Simulation summary

When perovskite-type BaZrO3 co-doped on the Zr sublattice with 1 Mg and 2 Nb per 8 formula units (lowest arrangement found, stress-free, space group P4/m) is calculated with DFT-PBEsol (remark: not checked against measurements), the wavenumber of the lowest-lying optic mode at the Brillouin-zone centre (40-atom cell, no LO–TO splitting) is 45 cm^-1 and the highest zone-centre optical phonon frequency in the 40-atom cell without LO-TO splitting is 802 cm^-1.

When interstitial beryllium diffusion in Ti5Si3 in P63/mcm is calculated with RPBE on r2SCAN geometries (remark: not checked against measurements), the activation energy for migration in the [001] direction is 1.39 eV, the activation energy for migration in three dimensions is 2.43 eV and the solution energy at the highest saddle point, relative to bulk Be is 2.14 eV.

We ran DFT-PBEsol on iridium at the Σ17 (530)[001] symmetric tilt boundary of bcc Mo (one solute atom per 0.87 nm²) (remark: the same calculation in r2SCAN missed its lab check) and found that its solute segregation energy to the lowest-energy site from a substitutional site in bulk Mo (negative if bound) is -1.24 eV.

When a P_O center in ZnInGaO4 in R3m (ordered model, (3 Ga + 1 Zn)-coordinated O site, charge +1, P relaxed off the site, no free-carrier scattering, 1e20 defects/cm³) is calculated with HSE06 (partly with r2SCAN force constants) + T-matrix and Boltzmann transport (remark: the same calculation in r2SCAN missed its lab check on dopants that give free carriers; the defect's scattering is probably a little low; the real, disordered material conducts heat much less well), the mean phonon-defect scattering rate at 0.5 THz (force-constant perturbation only) is 0.062 ns⁻¹ and the mean phonon-defect scattering rate at 1 THz (force-constant perturbation only) is 1.2 ns⁻¹.

We ran RPBE//r2SCAN+rVV10 on the reaction HCl(g) → Cl(surface) + 1/2 H2(g) on Cl-adsorbed Ru(10-10) (θ = 1.1 Cl/nm², initially adsorbate-free surface) (0.92 nm² cell) (remark: r2SCAN+rVV10 missed its lab check; its electronic state is in doubt; r2SCAN+rVV10's magnetism here may be an artefact) and found that its average ΔE of reaction over the coverage range from zero to the present coverage is -1.31 eV.

We ran DFT-r2SCAN on Zn_i point defect near the interface of a-Al2O3 on a-InGa3Zn2O8 (0.7 Å into the amorphous InGa3Zn2O8 from interface 2, bonded to 4 O at charge +2, Fermi level at the VBM of amorphous InGa3Zn2O8, against hcp Zn) (remark: one site in one model; includes a wider rearrangement of the stack; not checked against measurements) and found that its E_form(q = +2) is -3.40 eV.

We ran rev-vdW-DF2//r2SCAN+rVV10 on Ge(100)-(2×1):H (one H on each dimer atom) after adsorbing 4.7 HCl per nm² (1.28 nm² cell) (remark: a rebuilt layer, which a real surface needn't reach; r2SCAN+rVV10 missed its lab check on level shifts) and found that its modification-induced vacuum level shift, measured against the potential deep inside the slab is 0.97 eV.

When the Y_La-Va_O complex in A-type La2O3 (in its lowest form at each charge) is calculated with DFT-HSE06 (remark: the supercell may bias an open shell's anisotropy; not checked against measurements), the lowest diagonal component of the elastic dipole tensor in its principal axes, for charge state +1 and a Fermi level at the valence band edge (positive if it swells the crystal) is -2.0 eV, the P2 (principal elastic dipole components ordered P1 ≤ P2 ≤ P3, positive = expansive), q = +1, EF = E_VBM is -1.4 eV and the largest principal value of the elastic dipole tensor in charge state +1 with the Fermi level at the VBM (positive for lattice expansion) is -1.1 eV.

When an In atom (with a share of the trapped electrons; neighbours O at 2.08, 2.16, 2.24 and 2.33 Å; nearest metal In at 2.91 Å; 1.9 Å from the defect) at an O vacancy with one H 2.5 Å away (charge -1; as H on metal; the missing O was bonded to 2 In, 1 Ga and 1 Zn; the metals nearest to the vacant site are In at 1.8 Å, In at 1.9 Å, Ga at 2.3 Å, Zn at 2.5 Å and Zn at 3.7 Å) in a-In–Ga–Zn–O with cation ratio In:Ga:Zn = 1:3:2 is calculated with LAK on r2SCAN geometries (remark: such values missed their lab check, which had only other elements; a learned potential made the glass; metals trap two of the electrons, and in HSE06 such forms are almost never as stable as charge +1), the ¹¹⁵In quadrupolar coupling constant C_Q is -238 MHz and the asymmetry parameter η of the electric field gradient tensor is 0.65.

When Zn on In's site with added H near the interface of amorphous HfO2 on amorphous In2O3 (3.1 Å into the amorphous In2O3 from interface 1) is calculated with DFT-r2SCAN (remark: one site in one model; its depth differs with its charge; not checked against measurements), the H binding energy relative to interstitial H 4.9 Å into a-In2O3, positive if bound, EF at the CBM of a-In2O3 is 0.63 eV.

When the reaction AlCl3(g) → AlCl2* + Cl* (dissociative adsorption; AlCl2 goes to the C atom and Cl to the Si atom) at two bonded surface atoms (bare Si and bare C) on 4H-SiC(11-20) passivated with hydrogen except at the sites involved (1.07 nm² cell) is calculated with r2SCAN+rVV10 (remark: the saddle covers only a later part of the step; charges from the smooth valence density), the total Bader charge of the incoming gas-phase atoms at the transition state is -0.05 e.

We ran r2SCAN+rVV10 on an O vacancy near the interface of amorphous Al2O3 on amorphous SiO2 (5.2 Å into the amorphous Al2O3 from interface 1, total charge 0, reaction: among the atoms of the O vacancy + H2, a step that breaks Al-O, Al-H, Al-H, Al-O, Al-H and Al-O and forms Al-O, Al-O, Al-O and Al-H) (remark: one path at one site in one model; a more direct path may be much lower; the climb out of an intermediate well exceeds this barrier; more than one step, with one saddle converged; the products have a lower arrangement; the end differs between HSE06 and r2SCAN; not checked against measurements) and found that its activation energy for the reverse reaction, Ea,r is 0.34 eV.

We ran HSE06-D3(BJ) on r2SCAN+rVV10 geometries on one CH4 molecule on free-standing 1L h-BN with a double-ring V10 pore, its 8 pore-edge atoms each carrying one H (the relaxed defect's two sides differ, and one is called the upper, in its physisorption well on the upper side on the way in) and found that its calculated occupied–unoccupied gap at the Brillouin-zone centre (94-atom periodic sheet) is 5.63 eV.

When a Zn atom (bonded to 4 O at 1.91 to 2.05 Å) in amorphous gallium-zinc oxide (2:1 Ga:Zn) (defect-free, quenched sample 8) is calculated with DFT-r2SCAN (remark: such values missed their lab check; a learned potential made the glass; the sign means little, as η is near 1), the ⁶⁷Zn quadrupole coupling C_Q (eQV_zz/h) is -20.0 MHz and the asymmetry parameter η of the electric field gradient tensor is 0.91.

We ran rev-vdW-DF2//r2SCAN+rVV10 on the reaction N2H4 → NH2* + NH2* (dissociative adsorption) on bare Ni(111) facet (0.83 nm² cell) (remark: not checked against measurements) and found that its pre-reaction adsorption energy, negative when bound is -1.24 eV and its overall reaction energy, from the separated reactants to the product is -2.63 eV.

When H loss from cyclo[C(CH2CH3)CH2CH2CH2CH]* to the surface, giving cyclo[C(CH2CH3)CH2CH2CHCH]* + H*, on Al/Ru-terminated RuAl(110) is calculated with harmonic transition-state theory on r2SCAN+rVV10//rev-vdW-DF2 (remark: the same calculation in rev-vdW-DF2 missed its lab check on barriers; the slab's lower magnetic state isn't used), the decadic logarithm of the forward rate coefficient in s⁻¹ at 200 °C is 11.0, the decadic logarithm of the forward rate coefficient in s⁻¹ at 300 °C is 11.4, the decadic logarithm of the forward rate coefficient in s⁻¹ at 400 °C is 11.7, the log10 of the reverse rate constant in s⁻¹ at 300 °C, per site at unit coverages is 5.4 and the log10 of the reactive sticking probability at 300 °C is 0.0.

We ran ωB97X-D3(BJ) on the gas-phase TS for protolytic formation of MoClF4 from MoCl2F3 and HF with release of HCl (doublet path) and found that its incipient H–Cl bond distance is 1.50 Å and its Mayer bond index for the forming H-Cl bond is 0.56.

When inward diffusion of H at the Si-terminated TaSi2(10-12) surface (the most weakly bound atom of an adsorbed layer of 9.8 H atoms/nm² (10 per cell), with the others left on the surface, from its most stable site on the surface to that up to 2.15 Å deep) is calculated with RPBE on rescaled rev-vdW-DF2 geometries (remark: not checked against measurements; metastable, as a structure with another adatom moved lies lower), the effective barrier for the overall process, ZPE not included is 1.18 eV.

We ran DFT-r2SCAN on an O atom (bonded to 2 Ga and 1 Zn; 3.57 Å from the defect) at interstitial H (charge +1; as a hydroxyl; nearest metals Zn at 2.4 Å, Zn at 2.5 Å, Ga at 2.6 Å, Zn at 2.7 Å and Ga at 3.4 Å) in amorphous Ga-Zn oxide (Ga:Zn = 1:2) (remark: not checked against measurements; a learned potential made the glass; includes a lasting rearrangement of the glass; without the cell's charged background, about 0.2 eV higher per unit of positive charge; with the core hole its sign may differ) and found that its initial-state O 1s core-level binding energy shift relative to the O average in the defect-free film is 0.17 eV and its O 1s binding energy shift in the initial-state approximation, relative to the same atom without the defect is -0.09 eV.

When 2H-MoS2:Sb (P63/mmc, [Sb] = 7.7×10²⁰ cm⁻³, 2.08% of S sites) (bulk layered crystal, periodic array of neutral dopants, at the undoped r2SCAN+rVV10 lattice, no spin-orbit coupling) is calculated with LAK on r2SCAN+rVV10 geometries (remark: not checked against measurements), the energy of the lowest split conduction-band-edge level in the doped crystal relative to the undoped edge is -0.007 eV, the spectral weight of the lowest sublevel of the split CBM is 86 %, the energy of the second-lowest split conduction-band-edge level in the doped crystal relative to the undoped edge is 0.112 eV and the spectral weight of the second-lowest level formed by splitting of the conduction band edge Ec is 9 %.

When the reaction WF5* → WF4* + F* (further dissociation; following WF6 → WF5* + F*; the grafted W is bonded to four Al of the surface) on bare Al(111) facet (1.10 nm² cell) is calculated with r2SCAN+rVV10 (remark: the initial surface has a lower form; the starting surface has a lower form), the ZPE correction to the reaction energy is -0.02 eV.

We ran DFT-HSE06 on the Cl_O-Mg_Zr complex in monoclinic ZrO2 in P21/c (charge 0, spin 1/2, on the O site with 3 Zr at a mean 2.09 Å, about C1 symmetry, nucleus: Cl with 1 Mg at 2.34 Å, 3 Zr at 2.49 to 3.26 Å and 1 O at 2.50 Å, part of the defect, 2.5 Å from the atom with the most spin) (remark: this charge is never the stable one) and found that its ³⁵Cl quadrupole coupling constant is -16.3 MHz, its ηQ is 0.83, its net unpaired spin inside the atomic Voronoi polyhedron is 0.104 electrons, its integrated s spin density inside the atomic PAW sphere is 0.007 electrons, its p-orbital spin population in the atom's PAW sphere is 0.083 electrons and its Nd↑ − Nd↓ in the atom's PAW sphere is 0.003 electrons.

When the reaction AlCH3(g) + NH2* → NH(AlH(CH3))* (insertion in a surface bond) at a surface In atom on H-terminated InN(0001) apart from the reaction site (H on three top atoms in four, a neighbouring In bears H, 1.30 nm² cell) is calculated with HSE06-D3(BJ)//r2SCAN+rVV10 (remark: not checked against measurements; the surface rearranged as it relaxed), the overall reaction energy, from the separated reactants to the product is -3.02 eV.

We ran ωB97M-V/C-PCM//B3LYP-D4 on the aqueous cleavage of the Si-O bond of Si(CH3)2-O in the ring Si(CH3)2O(SiH2O) (a cluster model of a low-k organosilicate) by HF with H3O⁺ (3 further explicit waters, etchant at 1 mol/L, its parts already together, an alternative to the lowest path found, direct path with no adduct) (remark: this method missed its lab check) and found that its activation free energy at 25 °C (largest rise from the reactants or any earlier minimum) is 41.5 kJ mol⁻¹.

When the band of the Ge-C stretch of CH3 bonded to Ge (one mode per cell) at the reacting site before the step CH3* + H* → CH4(g) (at two bonded surface atoms (Ge-CH3 and Ge-H)) on otherwise H-covered Si(110) (1.3 nm² cell) is calculated with DFT-PBEsol (remark: not checked against measurements; rough, from few k-points), the per-cell infrared absorption intensity summed over x and y in the surface plane is 88 km/mol.

When the reaction YI2* + F* → Y vacancy + YFI2(g) at a top Y atom (originally bonded to 8 F) on YF3 (010) (1.66 nm² cell) is calculated with HSE06-D3(BJ)//r2SCAN+rVV10 (remark: not checked against measurements), the energy required for desorption of the etch product is 6.02 eV.

We ran harmonic transition-state theory on RPBE//rev-vdW-DF2 on the loss of one O atom from adsorbed O3 to the Rh(211) surface, leaving O2* and O*, at a chlorine precoverage of 5.6 atoms per nm² (1.07 nm² cell) (remark: an adsorbed state may be short-lived; no saddle, as the path falls straight to the products; may be too fast, as any rise to the separated fragments isn't counted; a reactant or product has no intact minimum) and found that its log10 of the reverse rate constant in s⁻¹ at 300 °C, per site at unit coverages is 2.7.

When the gas-phase ligand-exchange reaction RhCl(PF3)2 + SiH2I2 → RhI(PF3)2 + SiH2ClI is calculated with r2SCAN-D4//ωB97X-D3(BJ) (remark: not checked against measurements), the ΔrH(298 K) is -44.5 kJ mol⁻¹.

We ran r2SCAN with HSE06 band edges on K on Ga's site in GaAl3P4 in P-43m (an ordered alloy, in the growth that favours it most, with chemical potentials relative to the elements of -0.84 eV for K and -0.66 eV for Ga) (remark: a lower state may be missing; not converged with the cell's size; not checked against measurements) and found that its formation energy (charge +3, Fermi level at VBM) is 3.98 eV.

When a neutral Ga atom on Si's site in hydrogen-terminated Si(001)-2×1 surface with an in-plane strain of −3.0% (2.22 nm² cell) is calculated with RPBE//r2SCAN+rVV10 (remark: r2SCAN+rVV10 missed its lab check), the segregation energy from the ninth atomic layer to the top atomic layer (negative if favourable) is -0.08 eV, the second-layer segregation energy relative to the ninth layer, negative if favourable is 0.02 eV, the segregation energy from the ninth atomic layer to the third atomic layer (between the dimer rows), negative if favorable is -0.18 eV, the segregation energy, ninth to third atomic layer beneath a dimer row, negative values favorable is 0.13 eV, the energy to move the atom from the ninth to the fourth atomic layer in the trough between dimer rows, negative if favourable is -0.11 eV and the surface segregation energy from the 9th to the 4th atomic layer (below a dimer row), negative if favored is 0.16 eV.

When the reaction Al(N(CH3)2)(iPr-amd)* → Al(iPr-amd)* + N(CH3)2* on Al-terminated Ni2Al3(10-11) (iPr-amd: N,N'-diisopropylacetamidinate) is calculated with RPBE//rev-vdW-DF2, the barrier height from the adsorbed reactant to the transition state is 0.77 eV.

When H_i in a-In-Ga-Sn-O (In:Ga:Sn = 1:1:1) (charge -1, as a hydroxyl whose O is bonded to Sn at 2.13 Å, In at 2.34 Å, with the next O 2.25 Å from H) is calculated with DFT-r2SCAN (remark: a learned potential made the glass; this method's wavenumbers just missed their lab check), the calculated harmonic O-H stretch frequency is 3684 cm^-1, the bond length d(O-H) is 0.969 Å and the Bader net charge on hydrogen is 0.57 e.